First-principles data

| formula | case | theory | result |
|---|---|---|---|
| GdInO$_3$ (10$\bar{1}$0)/MgGeP$_2$ (001) | - | r2SCAN+rVV10 | work of separation 1.27 J/m²; minimum interfacial distance 1.61 Å; interface dipole potential -1.69 eV |
| C2/c Y2SiO5(11-1) on P63/mmc LiO(10-10) | - | r2SCAN+rVV10 | work of separation 1.03 J/m²; minimum interfacial distance 1.86 Å; interface dipole potential 1.31 eV |
| Cu as an interstitial at the interface of AlAs on GaAs(001) | 0.78×10¹⁴ per cm² | r2SCAN | impurity segregation energy (interface minus bulk GaAs) -0.10 eV; impurity segregation energy (interface minus bulk AlAs) 0.01 eV |
| Cmcm Sr2Ta2O7(010) on P63/mmc TlInS2(10-12) | - | r2SCAN+rVV10 | work of separation 0.52 J/m²; minimum interfacial distance 2.17 Å; interface dipole potential 0.59 eV |